F-43m BeSe(110) on I-42d CuAlS2(110), fit 2 / r2SCAN+rVV10 (remark: this method missed its lab check) / valence offset (film less substrate) -0.68 eV / conduction offset (film less substrate) 0.02 eV
I-42d AgAlSe2(103) on I-42d AgInS2(103), fit 4 / r2SCAN+rVV10 / work of separation 1.51 J/m² / shortest distance across 2.26 Å / interface dipole 0.53 eV
Pm-3m CuAu3(111) on Pn-3m SiC2N4(111) / r2SCAN+rVV10 / shortest distance across 1.87 Å / interface dipole -0.11 eV
orthorhombic AlInN2(010) [wurtzite (10-10)] on a rhombohedral Ga2O3(01-12) substrate / r2SCAN+rVV10 / work of separation 1.48 J/m² / shortest distance across 1.96 Å / interface dipole -0.40 eV